ωB97M-V/SMD//B3LYP-D4 with no outer waters predicts that aqueous [Fe(C6H12NO4)(H2O)2]²⁺ (distorted octahedral, sextet, ligand bound by 2 alcohol OH, 1 amine N and 1 carboxyl O, protonated at coordinated alcohol O ×2; ligand, in any protonation state: bicinate) has an intrinsic atomic orbital partial charge on iron of 1.91 e, an intrinsic atomic orbital charge on the bicinate ligand of -0.19 e, an average net charge per water ligand from IAO population analysis of 0.14 e, a q_IAO(most positive H) of 0.458 e and a Fe spin population of 4.32.
LAK on r²SCAN geometries gives a Ga atom (bonded to 4 O; 3.89 Å from the defect) at interstitial H (charge -1; as a hydroxyl; nearest metals Ga at 2.4 Å, Ga at 2.6 Å, Ga at 2.8 Å, Ga at 2.8 Å and Ga at 2.9 Å) in amorphous Ga2O3 (remark: such values missed their lab check; a learned potential made the glass; metals trap two of the electrons) a ⁷¹Ga quadrupole coupling constant (C_Q) of -20.7 MHz.
HSE06 hybrid DFT predicts that the (Ca_{Al}–Y_{Al}) defect complex in corundum (alumina) (charge 0, spin 1/2, about C1 symmetry, nucleus: Al with 6 O at 1.81 to 1.98 Å, 1.96 Å from the atom with the most spin) has an integrated spin magnetization in the atom's Voronoi volume of -0.008 electrons, a PAW-sphere s spin population of the atom of -0.002 electrons, an integrated p spin density inside the atomic PAW sphere of -0.004 electrons and a d-projected spin magnetization within the atom's PAW sphere of -0.002 electrons.
PBEsol (partly with r²SCAN force constants) + T-matrix and Boltzmann transport predicts that La on Ga's site in wurtzite GaN in P63mc (charge +1, 1 unpaired electron, no free-carrier scattering, averaged over directions) (remark: the same calculation in r2SCAN missed its lab check on dopants that give free carriers; the defect's scattering is probably a little low; leaves out scattering by the defect's spin or reorientation; rough, as its electronic state depends on the k-points; sensitive to a small gap between the defect's levels) has a n_defect for a 10% reduction in κ_L at 300 K of 1.5e+18 cm^-3 and a n_defect for a 50% reduction in κ_L at 300 K of 3.6e+19 cm^-3.
rev-vdW-DF2 gives HCOO on EtCp-precovered Ir(111) (1.2 EtCp/nm²) (surface cell area 1.61 nm²) (remark: this method missed its lab check on clean surfaces; the clean surface's cell may differ in width) an adsorption energy penalty vs. the clean surface (positive = weaker binding) of -0.06 eV.
RPBE on r²SCAN geometries gives Ti vacancy migration in orthorhombic titanium disilicide in Cmcm (self-diffusion, cell axes ordered a < c < b, chemical potentials bounded by the elemental phases or by the onset of spontaneous vacancy formation, other compounds not considered) (remark: the same calculation in r2SCAN missed its lab check; an upper bound; diffusion in real samples may be far faster) a diffusion activation energy at the equilibrium vacancy concentration under Ti-rich conditions of 7.54 eV and a diffusion activation energy at the equilibrium vacancy concentration under Si-rich conditions of 6.16 eV.
r²SCAN+rVV10//rev-vdW-DF2 gives the reaction AlHF2* → AlHF* + F* on Al/Ru-terminated RuAl(110) (remark: the same calculation in rev-vdW-DF2 missed its lab check; the slab's lower magnetic state isn't used; the top lies below the separated reactants or products) an E_TS − E_IS, with the adsorbed reactant as initial state of 0.44 eV and a saddle-point energy with respect to the gaseous reactant of -2.63 eV.
r²SCAN on HSE06 geometries predicts that the point defect Na_{Mg} in B1 magnesium oxide (charge 0, spin 1/2, about Cs symmetry, nucleus: O with 5 Mg at 2.13 to 2.17 Å and 1 Na at 2.23 Å, with the most spin) (remark: HSE06, which gave the structure, may spread the hole too far; its structure isn't quite that of the measured centre; in a test radical the isotropic part was over 25% off the all-electron value) has an isotropic ¹⁷O HFCC of -34.1 MHz and a ¹⁷O anisotropic HFCC A_aniso (A∥ = A_iso + 2A_aniso) of -47.2 MHz.
HSE06 hybrid DFT predicts that Hf_Al defect near the interface between amorphous HfO2 and the amorphous Al2O3 beneath it (0.4 Å into the amorphous Al2O3 from interface 1, at a site bonded to 5 O, Fermi level at the VBM of amorphous HfO2, against hcp Hf and fcc Al) (remark: one site in one model; not converged with the cell's size; a hybrid's energy for a metal is a doubtful reference; not checked against measurements) has a formation energy, charge state +1 of -3.26 eV, a formation energy, charge state 0 of 1.20 eV and a formation energy, charge state -1 of 5.70 eV.
rev-vdW-DF2 gives H-precovered Mo(321) (10.8 H per nm²) with adsorbed Mo(C6H6)2 (surface cell area 1.67 nm²) (remark: an adsorbate's ring lies on the surface, and has nearly left its metal) a shortest adsorbate-surface Mo-Mo bond length of 2.68 angstrom, a shortest C–Mo bond length between adsorbate and surface of 2.18 angstrom, a longest intra-adsorbate C-C bond length of 1.50 angstrom and a longest molybdenum-carbon bond length in the adsorbate of 2.61 angstrom.
RPBE//rev-vdW-DF2 gives the reaction Ru(hfac)2(CO)2* + O* → Ru(hfac)2(CO)* + CO2* on Ru(0001) precovered with 5.0 O per nm² (1.59 nm² cell, hfac: hexafluoroacetylacetonate) (remark: the barrier may be too high, as the path starts above the reactants' lowest state; a lower path, on which other bonds change too, may exist) a reaction barrier referenced to the separately adsorbed reactants of 1.88 eV.
PBEsol on HSE06 geometries predicts that the point defect Ir_{Hf} in monoclinic hafnium oxide in P2_1/c (charge +2, spin 3/2, about C1 symmetry, nucleus: Ir with 6 O at 1.86 to 2.01 Å, part of the defect and with the most spin) (remark: transition-metal guests' couplings missed their lab check; the ground state is unsure; much of the isotropic part may be the PAW potential's error; the PAW potential made test molecules' isotropic parts too large; the orbital term is left out, and may be large; the isotropic part lacks core polarization) has a ¹⁹³Ir isotropic hyperfine coupling constant A_iso of -42.1 MHz.
HSE06 on r²SCAN+rVV10 geometries gives layered hexagonal (held flat) GaN with Li on 12.5% of the cation sites and Ta on 12.5% of the cation sites (stress-free, one quasi-random Ga36Li6Ta6N48 cell) (remark: this method missed its lab check) a theoretical energy band gap (counting any defect levels) of 1.6 eV.
HSE06 hybrid DFT predicts that the (S_{Ge}–O_{i}) defect complex in alpha-germanium (at the measured lattice, charge +1, spin 1/2, about C1 symmetry, nucleus: O with 2 Ge at 1.76 to 1.80 Å, part of the defect, 3.68 Å from the atom with the most spin) has an isotropic ¹⁷O HFCC of -1.63 MHz, a ¹⁷O anisotropic HFCC A_aniso (A∥ = A_iso + 2A_aniso) of -0.53 MHz, a ¹⁷O quadrupole coupling constant of -7.01 MHz, a η_EFG of 0.67, an integrated spin magnetization in the atom's Voronoi volume of 0.005 electrons and an integrated p spin density inside the atomic PAW sphere of 0.002 electrons.
DFT (PBEsol) gives the band of the symmetric Hf-O stretch of O bonded to C and Hf (mixed with the O-C stretch of CH3 bonded to O; one mode per cell) at the reacting site after the step O-Hf(OMe)3* + H2O → O-Hf(OH)(OMe)2* + MeOH (earlier: Hf(OMe)4 monomer binds at O-H and loses OMe as MeOH) on α-cristobalite SiO2(101) with 4.9 single silanols per nm² (1.6 nm² cell) (remark: not checked against measurements; the product may have lower forms; less sure, as it couples to atoms that were held; rough, from few k-points) an in-plane infrared intensity I_x + I_y per cell of 50 km/mol.
r2SCAN meta-GGA predicts that Se-doped 3C-SiC (F-43m, 7.6×10²⁰ cm⁻³, 1.56% of C sites substituted) (host at its undoped r2SCAN lattice constants, with an ordered array of neutral impurities) (remark: not checked against measurements) has a mean Δa/a_0 (free cell) of 0.333 %, a relative change in lattice parameter per unit dopant concentration of 4.40 Å3 and a theoretical change in E_g due only to the lattice strain from the dopants of 0.006 eV.
LAK on r²SCAN geometries predicts that an O atom (bonded to 1 In, 2 Ga and 1 Zn; 3.14 Å from the defect) at an O vacancy with one H 2.3 Å away (charge +1; as H on metal; the missing O was bonded to 1 In, 1 Ga and 2 Zn; the metals nearest to the vacant site are Ga at 2.0 Å, Zn at 2.2 Å, Zn at 2.4 Å, In at 3.0 Å and Ga at 3.1 Å) in amorphous InGaZnO4 (remark: such values missed their lab check; a learned potential made the glass; the sign means little, as η is near 1) has a ¹⁷O quadrupolar coupling constant C_Q of -1.89 MHz.
HISS gives interstitial N2 in a-InGaZnO with In:Ga:Zn = 5:1:6 (next to a void, where at charge 0 it settles as molecular N2, one N forming a 2.49 Å bond to Zn and the other lacking metal bonds, Fermi level at the bottom of the conduction band, N2 gas as the reference state) (remark: a learned potential made the glass; not checked against measurements; without dispersion; one site in one model) a formation energy of the defect in the 0 charge state of 0.84 eV.
ωB97M-V/SMD//B3LYP-D4 gives aqueous W-O scission with HF as the etching species (WO2(OH)-OWO2OH cluster for WO3) (6 additional explicit water molecules, 1 M etchant, pathway in which the metal first binds the incoming group) (remark: this method missed its lab check; includes the metal's uptake of water; the metal may hold too few waters; forms with a further bridge, which can be much lower, were left out) an electronic energy of the reactant complex relative to the isolated reactants of -140.0 kJ mol⁻¹, an electronic energy change from the isolated reactants to the first TS (tungsten–fluorine bond formation and hydrogen transfer) of -123.8 kJ mol⁻¹, an electronic energy of the 1st intermediate (target bond intact, non-water ligand added to the metal) minus the sum of the electronic energies of the isolated reactants of -185.4 kJ mol⁻¹, an electronic energy ΔE of the second TS (transfer of H) measured from the separated reactants of -133.3 kJ mol⁻¹, an electronic energy of the second intermediate (bond intact, new non-water ligand on the metal) relative to separated reactants of -157.8 kJ mol⁻¹ and a TS3 electronic energy (W-O bond breaks, vs. free reactants) of -120.7 kJ mol⁻¹.
rev-vdW-DF2 gives the elementary step CHOH(ad) → CH(ad) + OH(ad) on HfSi(210) terminated by Si atoms (axis order b < c < a) (remark: this method missed its lab check) an E_TS − E_IS, with the adsorbed reactant as initial state of 0.22 eV.
optB88-vdW//rev-vdW-DF2 predicts that cyclo[CCHCHCHCH] adsorbed on Ni-terminated δ-Ni2Si(100) (axes b < a < c) precovered with 15.3 Si per nm² (surface cell area 1.05 nm²) (remark: the same calculation in rev-vdW-DF2 missed its lab check on clean surfaces) has an E_form using CH4 gas and H2 gas as references of 5.57 eV and an adsorption energy penalty vs. the clean surface (positive = weaker binding) of 0.06 eV.
RPBE//r²SCAN+rVV10 predicts that the removal of one surface atom as Au(g) on Au(111) + 3.4 F/nm² (adsorbed on the bare surface) (0.87 nm² surface cell) (remark: not checked against measurements; an upper bound) has a minimum removal energy over the sites sampled, any ligands coming from the surface of 2.49 eV.
r2SCAN meta-GGA gives a Zn atom (bonded to 4 O at 1.92 to 2.08 Å) (the lower in coupling of 2 such) in amorphous oxide of In and Zn in the atomic ratio 1:2 (quenched, defect-free, sample ID 3) (remark: such values missed their lab check; a learned potential made the glass) a ⁶⁷Zn NQCC (C_Q) of 23.9 MHz and a quadrupolar asymmetry of 0.47.
r2SCAN meta-GGA predicts that O_i at the Σ5 (310)[001] STGB in fcc Cu (0.20 nm² of GB area per O atom, stretched perpendicular to the GB plane at 0 K, in-plane lattice parameters fixed, bicrystal of 40 sites, 3.6 Å minimum width, GBs 12 Å apart, strain measured from the undoped bicrystal length, tension taken as positive) (remark: not fully relaxed; a rearranged structure's, as it has already given way in part) has a σ_nn(ε = 22.5%) of 6.6 GPa and a σ_nn(ε = 24%) of 7.1 GPa.